Calculated properties

[r²SCAN] PdNdKO3 (C2/m, #12), evaluated at temperature T = 300 K: upper cut-off frequency enclosing 50% of the integrated spectral thermal conductivity κ(ω) for 100 nm grains = 70 cm-1, upper cut-off frequency enclosing 90% of the integrated spectral thermal conductivity κ(ω) for 100 nm grains = 312 cm-1
[r²SCAN+rVV10] ordered BaAs0.5P0.5 (Cm, #8), evaluated at temperature T = 300 K: upper cut-off frequency enclosing 50% of the integrated spectral thermal conductivity κ(ω) for 100 nm grains = 50 cm-1, upper cut-off frequency enclosing 90% of the integrated spectral thermal conductivity κ(ω) for 100 nm grains = 106 cm-1